First-principles data

With r2SCAN, we obtain for tetragonal CuZn₂AlS₄ (space group I4̄2m) a volume of 19.0 Å³ per atom.

With r2SCAN+rVV10, we obtain for trigonal Pb₃Te₂Se (space group P3̄m1) a net magnetic moment of 0.00 μB per atom.

Calculations on Na2PbBi (space group Fm-3m) with r2SCAN+rVV10, for the best-conducting or the mean polarisation yield an energy of the lowest plasmon for the best-conducting or the mean polarisation of 4.02 eV.

With r2SCAN+rVV10, we obtain for orthorhombic Mo₃NiB₃ (space group Cmcm) a formation energy of -0.53 eV per atom.

With isotropic Eliashberg theory in PBEsol, we obtain for B1 InSe a superconducting temperature by isotropic Eliashberg theory of 8.1 K.

Calculations on monoclinic Si₃Cl₄F₄ (space group Cc) with an independent-particle absorption spectrum (r2SCAN+rVV10, shifted to HSE06's gap) yield a birefringence at 589 nm of 0.213, a refractive index at 589 nm of 1.76 and a calculated height of the onset of absorption above the band gap of 0.03 eV.

Calculations on trigonal CsAu₃Te₂ (space group P3̄m1) with r2SCAN+rVV10 yield a calculated band gap of 2.04 eV.

With HSE06, we obtain for triclinic BaMgAs₂O₇ (space group P1̄) a calculated least direct gap of 5.61 eV.

Calculations on orthorhombic SnIBr (space group Pnma) with r2SCAN+rVV10 yield a hole mass in the heaviest direction of 1.545 mₑ, a holes' distance to the next band at their edge of 0.00 eV and a limited density-of-states mass of the electrons of 1.52 mₑ.

With GLLB-SC, we obtain for orthorhombic CsAsH₂ (space group Amm2) a calculated excess of the least direct gap over the band gap in GLLB-SC of 0.25 eV.

With r2SCAN, we obtain for Zr2Ge2SbTe (space group P21/m) a volume of 21.5 Å³ per atom.

With r2SCAN+rVV10, we obtain for cubic K₃SbSe₄ (space group I4̄3m) a net magnetic moment of 0.00 μB per atom.